Simulation summary

a collision-limit estimate on ωB97M-V//PBE0-D3(BJ) gives the gas-phase reaction Si(OH)3 → Si(OH)2 + OH (remark: not checked against measurements) a log10 of an upper bound on the high-pressure rate constant in s⁻¹ at 200 °C of -17.6, a log10 of an upper bound on the high-pressure rate constant in s⁻¹ at 300 °C of -11.6 and a log10 of an upper bound on the high-pressure rate constant in s⁻¹ at 400 °C of -7.4. r2SCAN predicts that fcc Ir Σ9 (221)[1-10] symmetrical tilt grain boundary with Cu impurity (substituting for Ir 1.7 Å from the boundary plane, one solute atom per 0.89 nm²) (remark: this method missed its lab check) has a segregation energy ΔE_seg from a bulk Ir substitutional site (negative if bound) of -0.10 eV.